{"compound": "A-La2O3", "system": "silicon-vacancy pair (Si_La–V_O), charge +2, at a 6-fold site of O, C1 but nearly Cs symmetry, local vibrational mode: the 2nd highest of 4, mainly a stretch of O-Si", "method": "DFT-r2SCAN", "remark": "its lab check passed, but had no case like this", "isotope shift of the harmonic wavenumber (³⁰Si in place of ²⁸Si at the defect's Si) [cm-1]": -13.4, "isotope shift of the harmonic wavenumber (¹⁸O in place of ¹⁶O at an O 1.65 Å from the defect's Si) [cm-1]": -13.5}
{"compound": "monoclinic ZrO2", "system": "carbon-germanium pair (C_O–Ge_Zr), charge +2, at a 3-fold site of O, C1 symmetry, local vibrational mode: the 2nd highest of 2", "method": "DFT-r2SCAN", "remark": "its lab check passed, but had no case like this", "isotope shift of the harmonic wavenumber (¹³C in place of ¹²C at the defect's C) [cm-1]": -32.8, "isotope shift of the harmonic wavenumber (¹⁸O in place of ¹⁶O at an O 1.29 Å from the defect's C) [cm-1]": -21.1}
{"compound": "GaP (gallium phosphide)", "system": "nitrogen-hydrogen pair (N_P–H_i), charge +1, C3v symmetry, local vibrational mode: the highest of 4, mainly a stretch of N-H", "method": "DFT-r2SCAN", "isotope shift of the harmonic wavenumber (D in place of the defect's H) [cm-1]": -898.9, "harmonic H/D wavenumber ratio (D in place of the defect's H)": 1.370, "isotope shift of the harmonic wavenumber (¹⁵N in place of ¹⁴N at the defect's N) [cm-1]": -7.1}
{"compound": "GaN (gallium nitride)", "system": "tin-nitrogen pair (Sn_Ga–N_i), charge 0, C1 but nearly Cs symmetry, local vibrational mode: the 4th highest of 4, in a phonon gap", "method": "DFT-r2SCAN", "remark": "its lab check passed, but had no case like this", "isotope shift of the harmonic wavenumber (¹⁵N in place of ¹⁴N at the defect's N) [cm-1]": -4.7, "isotope shift of the harmonic wavenumber (¹⁵N in place of ¹⁴N at an N 1.57 Å from the defect's N) [cm-1]": -4.4}
{"compound": "AlN (aluminum nitride)", "system": "yttrium-nitrogen pair (Y_Al–N_i), charge -1, Cs symmetry, local vibrational mode: the highest of 2", "method": "DFT-r2SCAN", "isotope shift of the harmonic wavenumber (¹⁵N in place of ¹⁴N at the defect's N) [cm-1]": -16.4, "isotope shift of the harmonic wavenumber (¹⁵N in place of ¹⁴N at an N 1.49 Å from the defect's N) [cm-1]": -16.3}